When BePt₂Ca₂ (space group No. 71) is calculated with phonons alone in r2SCAN, at 300 K, the mean free path of conduction electrons at 300 K with the r2SCAN meta-GGA is 13.6 nm.

We ran at 0 K, the Pockels tensor on TaLi₂NaO₄ (space group No. 12) and found that its largest clamped electro-optic coefficient is 0.00 pm/V, its maximum clamped n³r/ε (ε along the applied field) is 0.00 pm/V and its clamped (n³r)_max is 0.0 pm/V.

When Ru₃AcSi₂ (space group No. 191) is calculated with r2SCAN meta-GGA, the atomic volume is 17.1 Å³ per atom.

When Ni₃ScB (space group No. 221) is calculated with r2SCAN meta-GGA, the formation enthalpy is -0.41 eV atom⁻¹.

When Br₂ClF (space group No. 11) is calculated with r2SCAN+rVV10 with independent particles and HSE06's gap, where absorption reaches 1 per μm (remark: 0.30 eV above the gap), the optical absorption edge taken at α = 1 μm⁻¹ is 3.46 eV.

We ran r2SCAN+D4 on ZnLaGeI (space group No. 164) and found that its ε(0) is 15.0.

We ran r2SCAN meta-GGA on Au₂SbP₂ (space group No. 12) and found that its localised surface plasmon Q factor (−ε_1/ε_2) for 633 nm light is 0.00, its R at 633 nm is 53 %, its daylight transmittance at a film thickness of 10 nm is 23 %, its difference in %R between polarizations (λ = 633 nm) is 2 points, its ⟨ε_2^inter⟩ (λ = 800–2500 nm) is 20.8 and its volume-normalized absorption cross-section of a small spherical particle in water, averaged over λ = 700–1350 nm is 3.0 μm² per μm³.

We ran r2SCAN meta-GGA on Na3As-type sodium phosphide (remark: without LO-TO splitting) and found that its maximum zone-center phonon frequency (no LO-TO splitting) is 239 cm^-1.

When BiHgNa (space group No. 186) is calculated with PBEsol, Reuss's bound at 300 K, the PBEsol-calculated K_Reuss at 300 K is 32 GPa.

We ran r2SCAN meta-GGA on NaYPO₄F (space group No. 12) and found that its maximum zone-center phonon frequency without the nonanalytic correction is 1084 cm^-1, its phonon frequency ω of the strongest Raman-active mode with 700 < ω < 1400 cm⁻¹ is 998 cm^-1, its scattering efficiency S of the strongest band at Raman shifts from 700 to 1400 cm⁻¹ is 40.0 10⁻⁹ per cm and steradian, its Raman efficiency summed over all non-longitudinal modes between 700 and 1400 cm⁻¹ is 86.8 10⁻⁹ per cm and steradian and its peak area of the strongest Raman mode in the 700–1400 cm⁻¹ region normalized to the area of the entire spectrum is 26 %.

We ran r2SCAN meta-GGA on lithium tetrabromoaluminate (LiAlBr₄) (space group No. 82) and found that its atomic volume is 32.1 Å³ per atom.

We ran r2SCAN with the coupling to phonons on Nb7Se2 (space group I4/mmm) and found that its electronic heat capacity coefficient γ_el (r2SCAN functional) is 25.16 mJ/(mol K²).